Calculated properties

formula; space group; case; theory; remark; work function [eV]
Mg3PdCu; Cmcm; (100) surface, 4.5 Å film; r²SCAN; doubtful; 3.60